Q: What does r2SCAN+U+rVV10 give for Na2MnBr4 (sodium manganese bromide) (#65)?
A: The spin polarisation of a current along its best direction is 0.0 %, the largest altermagnetic splitting is 0.00 eV and the mean altermagnetic splitting is 0.000 eV.

Q: What does r2SCAN+U+rVV10 give for KVBr3 (P63/mmc)?
A: The spin polarisation of a current along its best direction is 0.0 %, the largest altermagnetic splitting is 0.00 eV, the mean altermagnetic splitting is 0.000 eV and the lead of the best altermagnetic order over the best other is -1.1 meV per magnetic atom.

Task: estimate the r2SCAN+U+rVV10 result for γ-HMnO2.
Answer: spin polarisation of a current along its best direction 0.0 %, largest altermagnetic splitting 0.00 eV, mean altermagnetic splitting 0.000 eV and lead of the best altermagnetic order over the best other -44.0 meV per magnetic atom

Task: estimate the r2SCAN+U result for AsBiCoO5 (#2).
Answer: spin polarisation of a current along its best direction 0.0 %, largest altermagnetic splitting 0.00 eV and mean altermagnetic splitting 0.000 eV

Task: estimate the r2SCAN+rVV10 result for K2PbCuCl6 (potassium lead copper chloride) (#14).
Answer: spin polarisation of a current along its best direction 0.0 %, largest altermagnetic splitting 0.00 eV, mean altermagnetic splitting 0.000 eV and lead of the best altermagnetic order over the best other -0.9 meV per magnetic atom

Task: estimate the r2SCAN+U+rVV10 result for FeCrBr4 (iron chromium bromide) (#43).
Answer: spin polarisation of a current along its best direction 0.0 %, largest altermagnetic splitting 0.00 eV, mean altermagnetic splitting 0.000 eV and lead of the best altermagnetic order over the best other -7.0 meV per magnetic atom

Task: estimate the r2SCAN result for Ni7Se6 (nickel selenide) (#189).
Answer: spin polarisation of a current along its best direction 0.0 %, largest altermagnetic splitting 0.58 eV, mean altermagnetic splitting 0.093 eV and lead of the best altermagnetic order over the best other 67.6 meV per magnetic atom

Q: What does r2SCAN give for double perovskite Ca2FeIrO6?
A: The spin polarisation of a current along its best direction is 0.0 %, the largest altermagnetic splitting is 0.00 eV and the mean altermagnetic splitting is 0.000 eV.

Q: What does r2SCAN give for the Sc-Co-Sn compound Sc3Co2Sn (#115)?
A: The spin polarisation of a current along its best direction is 0.0 %, the largest altermagnetic splitting is 0.00 eV and the mean altermagnetic splitting is 0.000 eV.

Task: estimate the r2SCAN result for Br2F4IrK (#15).
Answer: spin polarisation of a current along its best direction 0.0 %, largest altermagnetic splitting 0.00 eV, mean altermagnetic splitting 0.000 eV and lead of the best altermagnetic order over the best other -9.8 meV per magnetic atom

Task: estimate the r2SCAN+U result for F3HMn2 (#9).
Answer: spin polarisation of a current along its best direction 0.0 %, largest altermagnetic splitting 0.00 eV, mean altermagnetic splitting 0.000 eV and lead of the best altermagnetic order over the best other 0.0 meV per magnetic atom

Q: What does r2SCAN+rVV10 give for Tl2CuMnCl6 (thallium copper manganese chloride) (#55)?
A: The spin polarisation of a current along its best direction is 0.0 %, the largest altermagnetic splitting is 0.00 eV, the mean altermagnetic splitting is 0.000 eV and the lead of the best altermagnetic order over the best other is -29.9 meV per magnetic atom.

Q: What does r2SCAN+rVV10 give for Na2FeCuAs2 (Ibam)?
A: The spin polarisation of a current along its best direction is 0.0 %, the largest altermagnetic splitting is 0.00 eV and the mean altermagnetic splitting is 0.000 eV.

Task: estimate the r2SCAN result for Ca2RhO4 (calcium rhodium oxide) (#55).
Answer: spin polarisation of a current along its best direction 0.0 %, largest altermagnetic splitting 0.00 eV, mean altermagnetic splitting 0.000 eV and lead of the best altermagnetic order over the best other -4.1 meV per magnetic atom

Q: What does r2SCAN+U give for franklinite (Fe2O4Zn)?
A: The spin polarisation of a current along its best direction is 0.0 %, the largest altermagnetic splitting is 0.00 eV, the mean altermagnetic splitting is 0.000 eV and the lead of the best altermagnetic order over the best other is -14.8 meV per magnetic atom.

Task: estimate the r2SCAN+U result for CrMnO5P (#15).
Answer: spin polarisation of a current along its best direction 0.0 %, largest altermagnetic splitting 0.00 eV, mean altermagnetic splitting 0.000 eV and lead of the best altermagnetic order over the best other -7.2 meV per magnetic atom

Q: What does r2SCAN give for Na2Cu2Si4O11 (P-1)?
A: The spin polarisation of a current along its best direction is 0.0 %, the largest altermagnetic splitting is 0.00 eV and the mean altermagnetic splitting is 0.000 eV.

Task: estimate the r2SCAN result for K4Cu3MnF12 (potassium copper manganese fluoride) (#131).
Answer: spin polarisation of a current along its best direction 0.0 %, largest altermagnetic splitting 0.00 eV, mean altermagnetic splitting 0.000 eV and lead of the best altermagnetic order over the best other -6.5 meV per magnetic atom

Task: estimate the r2SCAN result for HfMnSb2 (hafnium manganese antimonide) (#164).
Answer: spin polarisation of a current along its best direction 0.0 %, largest altermagnetic splitting 0.00 eV and mean altermagnetic splitting 0.000 eV

Q: What does r2SCAN give for KMnO2 (potassium manganese oxide) (#12)?
A: The spin polarisation of a current along its best direction is 0.0 %, the largest altermagnetic splitting is 0.00 eV and the mean altermagnetic splitting is 0.000 eV.

Task: estimate the r2SCAN+U result for monoclinic BiCrO3.
Answer: spin polarisation of a current along its best direction 0.0 %, largest altermagnetic splitting 0.00 eV, mean altermagnetic splitting 0.000 eV and lead of the best altermagnetic order over the best other -12.7 meV per magnetic atom

Task: estimate the r2SCAN+U result for AlFe2O4 spinel.
Answer: spin polarisation of a current along its best direction 0.0 %, largest altermagnetic splitting 0.00 eV, mean altermagnetic splitting 0.000 eV and lead of the best altermagnetic order over the best other -9.7 meV per magnetic atom

Q: What does r2SCAN+U give for F2FeI2Mn (#98)?
A: The spin polarisation of a current along its best direction is 0.0 %, the largest altermagnetic splitting is 0.00 eV, the mean altermagnetic splitting is 0.000 eV and the lead of the best altermagnetic order over the best other is -1.5 meV per magnetic atom.

Q: What does r2SCAN+U give for CoMnO3 (cobalt manganese oxide) (#161)?
A: The spin polarisation of a current along its best direction is 0.0 %, the largest altermagnetic splitting is 0.00 eV, the mean altermagnetic splitting is 0.000 eV and the lead of the best altermagnetic order over the best other is -4.7 meV per magnetic atom.